First-principles data

Na3AgSn2O6 (C2/m) | r²SCANh | V/N 12 Å³/atom
LaSeI (R-3m) | r²SCAN | shear modulus G 6 GPa | tensile modulus 17 GPa